{"compound": "Ti(NMe2)4 adsorbed on β-Si3N4(0001) with 6.0 OH and 6.0 NH per nm²", "system": "coverage 0.67 per nm², intact", "method": "r2SCAN+rVV10", "remark": "the surface is metastable, as it has a lower form; at best metastable, as a reacted form is lower in r2SCAN+rVV10", "net Bader charge of the adsorbate [e]": 0.14, "VL shift upon adsorption [eV]": -1.25}
{"compound": "non-crystalline InGaZnO4", "system": "Ga atom (bonded to 4 O; 3.30 Å from the defect) at interstitial H (charge -1; as a hydroxyl; nearest metals Zn at 2.6 Å, Zn at 2.7 Å, In at 2.7 Å, Ga at 3.1 Å and Ga at 3.3 Å)", "method": "r2SCAN", "remark": "not checked against measurements; a learned potential made the glass; metals trap two of the electrons, and in HSE06 such forms are almost never as stable as charge +1; includes a lasting rearrangement of the glass; without the cell's charged background, about 0.2 eV higher per unit of positive charge; with the core hole its sign may differ", "initial-state chemical shift of the Ga 1s binding energy from its mean in the defect-free film [eV]": -0.29, "defect-induced initial-state shift in the Ga 1s binding energy of the same atom [eV]": 0.13}
{"compound": "wurtzite-structure GaN containing 8.33 at.% zinc and 8.33 at.% zirconium relative to total cations", "system": "(0001) film at 0% biaxial strain, one quasi-random Ga40Zn4Zr4N48 cell", "method": "LDA", "remark": "not checked against measurements", "v_L along c at constant D [km/s]": 7.53}
{"compound": "free-standing (101) slab of nonpolar orthorhombic (Pbcn) HfO2 with 12 cation layers", "system": "indexed on a 4.9 × 5.7 × 5.2 Å cell, bare", "method": "r2SCAN on r2SCAN+rVV10 geometries", "remark": "not checked against measurements", "γ_surf (mean of both faces) [J m-2]": 1.74, "relative energy with the bulk monoclinic (P21/c) phase set to zero [meV per cation]": 461.2, "E(parent bulk) − E(monoclinic P21/c bulk) [meV per cation]": 92.7, "magnitude of the vacuum-level offset between the two faces [eV]": 0.00}
{"compound": "MoP", "space_group": "P-6m2, #187", "system": "vacancy-mediated Co diffusion, on P's site, paired with a vacancy of P", "method": "PBEsol on r2SCAN geometries", "magnetic moment of Co at the transition state [μB]": 0.83}
{"compound": "Cu2O(100) model of the Cu native oxide, with 5.6 bridging OH sites per nm²", "system": "reaction Ru(tmm)(CO)3 → Ru(tmm)(CO)2* + CO (Ru(tmm)(CO)3 = tricarbonyl(trimethylenemethane)ruthenium) at a full inhibitor layer of bis(dimethylamino)dimethylsilane (bound by SiMe2(NMe2)2 + H* → SiC4H12N* + C2H7N; 1.4 per nm²), 1.43 nm² cell", "method": "r2SCAN+rVV10", "remark": "not checked against measurements", "ΔE‡ relative to the separated reactants [eV]": 0.91, "energy barrier with respect to the adsorbed state [eV]": 1.62, "ΔE_TS = E_TS(with inhibitor) − E_TS(without inhibitor), best site on each surface [eV]": 0.45, "ΔE_r for forming the adsorbed products from the non-interacting reactants [eV]": 0.68, "reaction energy including product desorption, relative to the separated reactants [eV]": 1.05}
{"compound": "vacant O site near the interface of orthorhombic-phase HfO2(100) on amorphous SiO2", "system": "0.7 Å into the orthorhombic HfO2 from interface 1, total charge 0, reaction: among the atoms of the O vacancy + H2, a step that breaks O-Si and forms Hf-O and Hf-H", "method": "HISS", "remark": "one path at one site in one model; not checked against measurements", "energy of the final state with respect to the neutral site plus free H2 [eV]": -1.47}
{"compound": "gaseous InH2(SiMe3)⁺", "system": "doublet, in loosely held pieces, cation of: dihydrido(trimethylsilyl)indium", "method": "ωB97X-D3(BJ)", "shortest In–H distance [Å]": 2.872, "d(In–Si) [Å]": 2.748}
{"compound": "SiH3SiH2_ad → SiH3_ad + SiH2_ad on ZrSi2(021) (Si-term., c < a < b)", "method": "rev-vdW-DF2", "length of the breaking Si-Si bond at the TS [Å]": 2.69, "magnitude of the imaginary frequency at the transition state in the rigid-slab approximation [cm^-1]": 214, "net Bader charge of the adsorbate at the transition state [e]": -0.38, "ZPE correction to E_a,fwd [eV]": -0.05}
{"compound": "α-quartz SiO2", "space_group": "P3221, #154", "system": "Zn substitutional on Si (ZnSi), net spin 0 μB at charge 0 and 1 μB at charge -1", "method": "HISS", "remark": "this method missed its lab check", "transition level ε(-/0) measured from the VBM [eV]": 2.95, "transition level ε(-/0) measured down from the CBM [eV]": 6.02}
{"compound": "diamond cubic Si", "space_group": "Fd-3m, #227", "system": "Se–vacancy pair (SeSi–VSi), net spin 1 μB at charge +1 and 2 μB at charge 0", "method": "DD-r2SCAN + one-dimensional multiphonon theory with HSE06 coupling", "remark": "the spin is unsure; the carrier changes its orbital on the way; from an extrapolated curve; other routes probably dominate; such values missed their lab check badly, and real capture can be far faster", "direct non-radiative multiphonon capture cross-section for electrons at 300 K, defect initially in charge state +1 [cm²]": 6.4e-18}
{"compound": "gas-phase reaction MoHCl3(thf)2 → MoCl2(thf)2 + HCl", "system": "thf: tetrahydrofuran", "method": "transition-state theory on r2SCAN-D4//PBE0-D3(BJ)", "remark": "not checked against measurements; the products need a change of spin", "log10 k_uni (s⁻¹) in the high-pressure limit at 200 °C": -10.2, "log10 k_uni (s⁻¹) in the high-pressure limit at 300 °C": -6.0, "log10 k_uni (s⁻¹) in the high-pressure limit at 400 °C": -3.0}
{"compound": "monoclinic ZrO2", "system": "Pb substitutional on Zr (PbZr)", "method": "r2SCAN with HSE06 band edges", "remark": "such peaks were too low in GaN", "peak photon energy emitted if hole capture by the -2 charge state is radiative [eV]": 2.13}
{"compound": "gaseous Ga(GeH3)Cl", "system": "name: chloro(germyl)gallium", "method": "ωB97M-V//ωB97X-D3(BJ)", "remark": "not checked against measurements", "adiabatic electron affinity EA_ad [eV]": 2.34}
{"compound": "amorphous ternary oxide containing indium and zinc in a mole ratio of 1 to 2", "system": "Zn atom (bonded to 4 O at 1.91 to 2.02 Å) (the lower in coupling of 2 such), defect-free, quenched sample 1", "method": "LAK on r2SCAN geometries", "remark": "such values missed their lab check; a learned potential made the glass; the sign means little, as η is near 1", "⁶⁷Zn quadrupolar coupling constant C_Q [MHz]": 17.4}
{"compound": "clean NiAl(110)", "system": "O atom (bonded to C; O-C 1.15 Å; one of 2 alike) of intact adsorbed Co(CO)3(NO), coverage 1.08 per nm²", "method": "PBEsol ΔSCF on r2SCAN+rVV10 geometries", "remark": "not checked against measurements", "chemical shift of the oxygen 1s binding energy relative to oxygen bonded to carbon in Co(CO)3(NO) vapour, corrected by adding the work function of the adsorbate-free surface [eV]": -2.80}
{"compound": "the reaction CH3CCH* → CH3CC* + H* on Ru(10-11)", "method": "rev-vdW-DF2", "remark": "not checked against measurements", "ΔE of reaction with adsorbates at infinite separation [eV]": -0.39}
{"compound": "HCO adsorbed on the Mo(110) surface precovered with 5.3 × 10^14 Br atoms/cm²", "system": "1.12 nm² cell", "method": "optB88-vdW//rev-vdW-DF2", "remark": "the same calculation in rev-vdW-DF2 missed its lab check on clean surfaces; the layer rearranges into a higher form than its reference, and a lower one may exist", "ΔE_form with CH4, H2O and H2 gases as the energy reference [eV]": 0.59, "change in adsorbate binding energy from the clean surface (positive = weakened, negative = strengthened) [eV]": 0.43}
{"compound": "neutral Ne atom interacting with a neutral Sr atom in vacuum", "system": "lowest electronic state found, classical scattering by the repulsive part of the potential, Sr striking Ne at rest, by laboratory energy", "method": "scalar-relativistic r2SCAN", "remark": "not checked against measurements", "nuclear stopping cross section at 534 eV [eV Å²]": 512, "nuclear stopping cross section at 1603 eV [eV Å²]": 873, "nuclear stopping cross section at 5342 eV [eV Å²]": 1440, "nuclear stopping cross section at 16026 eV [eV Å²]": 1930}
{"compound": "Ti(C5Me5)(OMe)3 adsorbed on bare Cu(111)", "system": "coverage 0.67 per nm², intact", "method": "r2SCAN+rVV10", "remark": "this method missed its lab check", "electronic adsorption energy ΔE_ads, exothermic negative [eV]": -1.53}
{"compound": "reaction Co(iPr-amd)* → Co* + iPr-amd* on Si-terminated CoSi2(111)", "system": "iPr-amd: N,N'-diisopropylacetamidinate", "method": "r2SCAN+rVV10//rev-vdW-DF2", "remark": "this method puts whole depositions too far uphill", "ΔE of reaction with adsorbates at infinite separation [eV]": -0.12}
{"compound": "adsorbed Ru monomer on compressively strained Rh(111) (1.5%, biaxial)", "method": "PBEsol", "remark": "not checked against measurements", "lowest-barrier direction's hop activation energy [eV]": 0.181}
{"compound": "neutral Ba atom interacting with a neutral Re atom in vacuum", "system": "lowest electronic state found, relative to the separate atoms", "method": "scalar-relativistic PBE0", "remark": "not checked against measurements", "pair interaction energy at an interatomic distance of 0.4 Å [eV]": 8776.0, "pair interaction energy at an interatomic distance of 0.45 Å [eV]": 6086.6, "pair interaction energy at an interatomic distance of 0.5 Å [eV]": 4374.3, "pair interaction energy at an interatomic distance of 0.6 Å [eV]": 2414.1, "pair interaction energy at an interatomic distance of 0.7 Å [eV]": 1388.4, "pair interaction energy at an interatomic distance of 0.8 Å [eV]": 824.9}
{"compound": "ordered Hf0.5Zr0.5O2", "space_group": "Pc, #7", "system": "Al-H pair (Al_Zr–H_i), polar orthorhombic phase, Hf and Zr in alternate (001) planes, charge 0, C1 symmetry, local vibrational mode: the 2nd highest of 2 found about its light atoms, a bend or wag of H across its bond to O", "method": "HSE06 at r2SCAN's lattice", "remark": "further local modes may be missing", "vibrational frequency in the harmonic approximation [cm^-1]": 1116}